La2Ni4SnP3 (lanthanum nickel tin phosphide) (space group P-4m2)
functional: DFT-r2SCAN
ε″ (interband, 3 eV): 11
ε″ (interband, 5 eV): 8.9

CaCrGe3 (calcium chromium germanide) (space group P63/mmc)
functional: DFT-r2SCAN
ε″ (interband, 3 eV): 25
ε″ (interband, 5 eV): 8.8

intermetallic CaIr (space group P63/mmc)
functional: DFT-r2SCAN
ε″ (interband, 3 eV): 6.0
ε″ (interband, 5 eV): 7.8

intermetallic CrMnFeAl (space group R3m)
functional: DFT-r2SCAN
ε″ (interband, 0.5 eV): 67
ε″ (interband, 0.75 eV): 54
ε″ (interband, 1 eV): 39
ε″ (interband, 1.25 eV): 34
ε″ (interband, 1.5 eV): 28
ε″ (interband, 2 eV): 26